Simulation summary

PBEsol run on orthorhombic calcium hydride, neutral F interstitial defect (F_i), 24-atom cell finished: total magnetization of the cell = 0.994 μB, max. atomic spin moment ms = 0.050 μB
PBEsol run on Mg5ZnO6 (Cmmm), (010) surface, 19.0 Å film finished: EA = 1.91 eV